First-principles data

1. hexagonal perovskite Ba5Ta4O15: optB86b-vdW (remark: doubtful: it includes the strain energy of another functional's geometry) enthalpy of formation -3.30 eV per atom
2. rock salt ZrN (Fm-3m): AM05 enthalpy of formation -2.07 eV per atom [measured: formation enthalpy = -87 kcal/mol (298 K)]
3. tetragonal Co4Pt5Ni4 (I4/m): optPBE-vdW (remark: doubtful: it includes the strain energy of another functional's geometry) enthalpy of formation -0.02 eV per atom
4. monoclinic AlIn4P2Sb3 (Cm): SCAN+rVV10 (remark: doubtful: it includes the strain energy of another functional's geometry) enthalpy of formation -0.20 eV per atom
5. tetragonal Sr2Pd5AuGa2 (P4mm): DFT (LDA) (remark: doubtful: it includes the strain energy of another functional's geometry) enthalpy of formation -0.60 eV per atom
6. orthorhombic CsAu2As (Cmcm): hybrid DFT (HSE06) enthalpy of formation -0.44 eV per atom
7. TiRu4Si3 (Pmmm): mBEEF enthalpy of formation -0.79 eV per atom
8. tetragonal HfTi3Cr3N7 (I4mm): DFT-PBEsol (remark: not the ground state) enthalpy of formation -1.29 eV per atom
9. tetragonal CoPtCu2 (P4mm): DFT (r2SCAN) enthalpy of formation -0.02 eV per atom
10. tetragonal MgCo4Ge6 (I-42m): DFT (LDA) (remark: doubtful: it includes the strain energy of another functional's geometry) enthalpy of formation -0.26 eV per atom
11. rhombohedral Cd2Zn3S3Se2 (R3m): hybrid DFT (HSE06) (remark: doubtful: it includes the strain energy of another functional's geometry) enthalpy of formation -0.81 eV per atom
12. orthorhombic Ba3Ge4 (Immm): PBEsol+D3(BJ) (remark: doubtful: it includes the strain energy of another functional's geometry) enthalpy of formation -0.63 eV per atom
13. tetragonal PbSiGe6 (I-4): DFT (LDA) (remark: doubtful: it includes the strain energy of another functional's geometry) enthalpy of formation 0.10 eV per atom
14. hexagonal Mg3Y3PtSi2 (P-62m): SCAN+rVV10 (remark: doubtful: it includes the strain energy of another functional's geometry) enthalpy of formation -0.90 eV per atom
15. Sc2SiSe (Cmcm): DFT (LDA) (remark: doubtful: it includes the strain energy of another functional's geometry) enthalpy of formation -1.34 eV per atom
16. orthorhombic CdZn2STeSe (I212121): PET-OMat-S (machine-learned potential) enthalpy of formation -0.44 eV per atom
17. monoclinic Mo2S3Te (C2/m), isolated sheet, 1 layer thick: r²SCAN+D3(BJ) enthalpy of formation -0.77 eV per atom
18. monoclinic Pd4Au3In2 (C2/m): DFT (r2SCAN) enthalpy of formation -0.39 eV per atom
19. monoclinic SrLa2Al2Ge4 (Cm): PET-OMAD-S (machine-learned potential) enthalpy of formation -0.62 eV per atom
20. monoclinic Sc3Se2S2 (C2/m): MACE-MPA-0 (machine-learned potential) enthalpy of formation -1.84 eV per atom
21. monoclinic FeAs4 (C2/m): optPBE-vdW enthalpy of formation -0.09 eV per atom
22. tetragonal Ti2Al3 (I4/mmm): optB86b-vdW (remark: doubtful: it includes the strain energy of another functional's geometry) enthalpy of formation -0.15 eV per atom
23. monoclinic In8Te2Se3S3 (Cm), isolated sheet, 1 layer thick: r²SCAN+D3(BJ)-ATM enthalpy of formation -0.57 eV per atom
24. In2AlAs3 (C2): DFT (r2SCAN) enthalpy of formation -0.46 eV per atom
25. monoclinic Zr4Pd3PtSnGeSi2 (Cm): PET-MAD-S 1.6 (machine-learned potential) enthalpy of formation -0.87 eV per atom
26. orthorhombic Mn3PtNi4 (Cmmm): MACE-MPA-0 (machine-learned potential) enthalpy of formation -0.12 eV per atom
27. monoclinic Ba2ZnAsBi (P21/m): N12 (remark: doubtful: it includes the strain energy of another functional's geometry) enthalpy of formation -0.69 eV per atom
28. Co3NiSe8 (C2/m): DFT (LDA) (remark: doubtful: it includes the strain energy of another functional's geometry) enthalpy of formation -0.27 eV per atom
29. triclinic KSeO4 (P-1): DFT (r2SCAN) enthalpy of formation -1.05 eV per atom
30. rhombohedral Na2TcI6 (R-3): vdW-DF3-opt1 enthalpy of formation -0.86 eV per atom
31. Y2ScIrGa3Ge2 (Amm2): DFT (r2SCAN) enthalpy of formation -0.89 eV per atom
32. Ca3Bi3As2PSeS2 (P1): DFT (r2SCAN) enthalpy of formation -1.05 eV per atom